Q: What does rev-vdW-DF2 give for PF2/Rh(211)?
A: The closest P(ads)–Rh(surf) contact is 2.20 Å and the length of the F–P bond in the adsorbed state is 1.59 Å.